1. Mn₂Pd₃Pt₂ (space group C2/m): r2SCAN meta-GGA plasma frequency 2.82 eV, rms Fermi velocity 2.31 ×10⁵ m/s, resistivity times mean free path 18.0 ×10⁻¹⁶ Ω m², lowest plasma frequency 2.43 eV, highest plasma frequency 3.28 eV, resistivity times mean free path along best axis 14.0 ×10⁻¹⁶ Ω m²
2. Y₁₂ScIn₃ (space group P4/mmm): r2SCAN meta-GGA plasma frequency 1.82 eV, rms Fermi velocity 2.20 ×10⁵ m/s, resistivity times mean free path 36.3 ×10⁻¹⁶ Ω m², lowest plasma frequency 1.44 eV, highest plasma frequency 1.98 eV, resistivity times mean free path along best axis 30.1 ×10⁻¹⁶ Ω m²
3. Mg₅InAl (space group P4/mmm): r2SCAN meta-GGA plasma frequency 6.22 eV, rms Fermi velocity 10.1 ×10⁵ m/s, resistivity times mean free path 13.4 ×10⁻¹⁶ Ω m², lowest plasma frequency 6.06 eV, highest plasma frequency 6.53 eV, resistivity times mean free path along best axis 12.0 ×10⁻¹⁶ Ω m²
4. Y₈SiP₃Se₄ (space group R3̄m): r2SCAN meta-GGA plasma frequency 4.25 eV, rms Fermi velocity 7.41 ×10⁵ m/s, resistivity times mean free path 21.0 ×10⁻¹⁶ Ω m², lowest plasma frequency 3.75 eV, highest plasma frequency 4.48 eV, resistivity times mean free path along best axis 19.2 ×10⁻¹⁶ Ω m²
5. Sc3ZrSn2N2 (space group P3m1): r2SCAN meta-GGA plasma frequency 4.00 eV, rms Fermi velocity 5.30 ×10⁵ m/s, resistivity times mean free path 18.3 ×10⁻¹⁶ Ω m², lowest plasma frequency 2.01 eV, highest plasma frequency 4.68 eV, resistivity times mean free path along best axis 13.9 ×10⁻¹⁶ Ω m²
6. ScMoMn4 (space group F-43m): r2SCAN meta-GGA plasma frequency 1.67 eV, rms Fermi velocity 1.32 ×10⁵ m/s, resistivity times mean free path 24.9 ×10⁻¹⁶ Ω m²
7. Ca₂Zn₄In₃Al (space group P4̄m2): r2SCAN meta-GGA plasma frequency 5.80 eV, rms Fermi velocity 8.77 ×10⁵ m/s, resistivity times mean free path 13.3 ×10⁻¹⁶ Ω m², lowest plasma frequency 5.18 eV, highest plasma frequency 6.08 eV, resistivity times mean free path along best axis 12.4 ×10⁻¹⁶ Ω m²
8. V₃MnRu₄ (space group Pmmm): r2SCAN meta-GGA plasma frequency 3.00 eV, rms Fermi velocity 2.64 ×10⁵ m/s, resistivity times mean free path 15.5 ×10⁻¹⁶ Ω m², lowest plasma frequency 1.87 eV, highest plasma frequency 3.49 eV, resistivity times mean free path along best axis 11.3 ×10⁻¹⁶ Ω m²
9. GdCu₅ (space group P6/mmm): r2SCAN meta-GGA plasma frequency 5.37 eV, rms Fermi velocity 5.24 ×10⁵ m/s, resistivity times mean free path 9.86 ×10⁻¹⁶ Ω m², lowest plasma frequency 4.53 eV, highest plasma frequency 6.75 eV, resistivity times mean free path along best axis 6.81 ×10⁻¹⁶ Ω m²
10. LaSc₄Te₆ (space group Cmcm): r2SCAN+rVV10 plasma frequency 2.45 eV, rms Fermi velocity 3.60 ×10⁵ m/s, resistivity times mean free path 31.2 ×10⁻¹⁶ Ω m², lowest plasma frequency 0.87 eV, highest plasma frequency 2.95 eV, resistivity times mean free path along best axis 21.9 ×10⁻¹⁶ Ω m²
11. WC-type WN: r2SCAN meta-GGA plasma frequency 8.55 eV, rms Fermi velocity 7.64 ×10⁵ m/s, resistivity times mean free path 5.25 ×10⁻¹⁶ Ω m², lowest plasma frequency 8.43 eV, highest plasma frequency 8.79 eV, resistivity times mean free path along best axis 5.07 ×10⁻¹⁶ Ω m²
12. Rh₄Pt₃Zn (space group C2/m): r2SCAN meta-GGA plasma frequency 3.74 eV, rms Fermi velocity 2.42 ×10⁵ m/s, resistivity times mean free path 9.57 ×10⁻¹⁶ Ω m², lowest plasma frequency 3.55 eV, highest plasma frequency 3.87 eV, resistivity times mean free path along best axis 9.06 ×10⁻¹⁶ Ω m²
13. Sc₃IrSi₃ (space group Pnma): r2SCAN meta-GGA plasma frequency 1.65 eV, rms Fermi velocity 1.85 ×10⁵ m/s, resistivity times mean free path 39.1 ×10⁻¹⁶ Ω m², lowest plasma frequency 1.61 eV, highest plasma frequency 1.72 eV, resistivity times mean free path along best axis 38.0 ×10⁻¹⁶ Ω m²
14. Sr₄MgIn₂ (space group R3̄m): r2SCAN meta-GGA plasma frequency 1.76 eV, rms Fermi velocity 2.26 ×10⁵ m/s, resistivity times mean free path 43.5 ×10⁻¹⁶ Ω m², lowest plasma frequency 1.75 eV, highest plasma frequency 1.76 eV, resistivity times mean free path along best axis 40.9 ×10⁻¹⁶ Ω m²
15. Rh6Sn4B (space group P63/mmc): r2SCAN meta-GGA plasma frequency 2.60 eV, rms Fermi velocity 4.46 ×10⁵ m/s, resistivity times mean free path 34.8 ×10⁻¹⁶ Ω m², lowest plasma frequency 2.02 eV, highest plasma frequency 3.47 eV, resistivity times mean free path along best axis 22.2 ×10⁻¹⁶ Ω m²
16. La₂Ir₃GaGe₄ (space group P4̄m2): r2SCAN meta-GGA plasma frequency 4.18 eV, rms Fermi velocity 4.82 ×10⁵ m/s, resistivity times mean free path 14.3 ×10⁻¹⁶ Ω m², lowest plasma frequency 2.37 eV, highest plasma frequency 4.83 eV, resistivity times mean free path along best axis 11.2 ×10⁻¹⁶ Ω m²